Simulation summary

orthorhombic Y3Cu2Al9 (Immm, #71) / r²SCAN / worst-axis resistivity scaling figure of merit ρ_0 × λ: 42.1 ×10⁻¹⁶ Ω m²
NiBi3 (P21/m) / r2SCAN+rVV10 / worst-axis resistivity scaling figure of merit ρ_0 × λ: 30.9 ×10⁻¹⁶ Ω m²
tetragonal CrRh4CuGa2 (P4/mmm, #123) / r²SCAN / worst-axis resistivity scaling figure of merit ρ_0 × λ: 22.1 ×10⁻¹⁶ Ω m²
rhombohedral BaMgAg2 (R-3m, #166) / r²SCAN / worst-axis resistivity scaling figure of merit ρ_0 × λ: 26.0 ×10⁻¹⁶ Ω m²
hexagonal BaMg6Ga4 (P-6m2, #187) / r²SCAN / worst-axis resistivity scaling figure of merit ρ_0 × λ: 29.1 ×10⁻¹⁶ Ω m²
monoclinic Y4Co3C5 (C2/m, #12) / r²SCAN / worst-axis resistivity scaling figure of merit ρ_0 × λ: 52.0 ×10⁻¹⁶ Ω m² / transport spin polarisation: 66 %
BaNi2SbAs (P4/nmm) / r²SCAN / worst-axis resistivity scaling figure of merit ρ_0 × λ: 60.1 ×10⁻¹⁶ Ω m²
CaNiCuZn (R3m) / r²SCAN / worst-axis resistivity scaling figure of merit ρ_0 × λ: 23.5 ×10⁻¹⁶ Ω m²
Sr2Pd3Sn4Bi (P-4m2) / r²SCAN / worst-axis resistivity scaling figure of merit ρ_0 × λ: 46.8 ×10⁻¹⁶ Ω m²
trigonal CuSb2 (P-3m1, #164) / r2SCAN+rVV10 / worst-axis resistivity scaling figure of merit ρ_0 × λ: 11.0 ×10⁻¹⁶ Ω m²
tetragonal AcAu3Si (I4mm, #107) / r²SCAN / worst-axis resistivity scaling figure of merit ρ_0 × λ: 16.5 ×10⁻¹⁶ Ω m²
monoclinic Ba3BiO6 (P21/c, #14) / r²SCAN / worst-axis resistivity scaling figure of merit ρ_0 × λ: 133 ×10⁻¹⁶ Ω m² / transport spin polarisation: -100 %
SrMgPdAg (R3m) / r²SCAN / worst-axis resistivity scaling figure of merit ρ_0 × λ: 22.0 ×10⁻¹⁶ Ω m²
orthorhombic SrPdSn6 (Amm2, #38) / r²SCAN / worst-axis resistivity scaling figure of merit ρ_0 × λ: 23.0 ×10⁻¹⁶ Ω m²
tetragonal Fe4Pt5Zn (P4/mmm, #123) / r²SCAN / worst-axis resistivity scaling figure of merit ρ_0 × λ: 12.6 ×10⁻¹⁶ Ω m² / transport spin polarisation: 43 %
Ni3Ti-type HfPd3 / r²SCAN / worst-axis resistivity scaling figure of merit ρ_0 × λ: 45.2 ×10⁻¹⁶ Ω m²
Sc3RhPt2 (Cmmm) / r²SCAN / worst-axis resistivity scaling figure of merit ρ_0 × λ: 9.24 ×10⁻¹⁶ Ω m²
La2In8Ga (P4/mmm) / r²SCAN / worst-axis resistivity scaling figure of merit ρ_0 × λ: 18.0 ×10⁻¹⁶ Ω m²
monoclinic Cu4CoBr6F (Cm, #8) / r2SCAN+U / worst-axis resistivity scaling figure of merit ρ_0 × λ: 104 ×10⁻¹⁶ Ω m² / transport spin polarisation: 100 %
orthorhombic Mg5ZrAu6 (Immm, #71) / r²SCAN / worst-axis resistivity scaling figure of merit ρ_0 × λ: 19.1 ×10⁻¹⁶ Ω m²
orthorhombic Pd5Au6Sn (Immm, #71) / r²SCAN / worst-axis resistivity scaling figure of merit ρ_0 × λ: 14.2 ×10⁻¹⁶ Ω m²
tetragonal Rh3PdAl4 (P4/mmm, #123) / r²SCAN / worst-axis resistivity scaling figure of merit ρ_0 × λ: 17.3 ×10⁻¹⁶ Ω m²
monoclinic NbNi3P2 (Pm, #6) / r²SCAN / worst-axis resistivity scaling figure of merit ρ_0 × λ: 39.1 ×10⁻¹⁶ Ω m²
triclinic Fe5Co2 (P-1, #2) / r²SCAN / worst-axis resistivity scaling figure of merit ρ_0 × λ: 11.6 ×10⁻¹⁶ Ω m² / transport spin polarisation: 69 %